When Na2HOBr in P2_1/m is calculated with HSE06+BSE, the binding energy of the lowest zero-momentum exciton is 0.647 eV, the energy of the first bright exciton is 4.254 eV and the refractive index n at 589 nm with electron-hole interaction is 1.776.
When HfWGe2Si2 in P4mm is calculated with PBEsol, the resistivity ρ at 300 K is 21.3 μΩ·cm.
When Cd2MgS2Te in I-4m2 is calculated with AK13 (remark: doubtful), the harmonic average of the effective mass of holes over crystal directions is 0.770 m_0.
When Ni2Al in I4/mcm (at 8 GPa) is calculated with LDA, the mean atomic volume is 11.1 Å3/atom.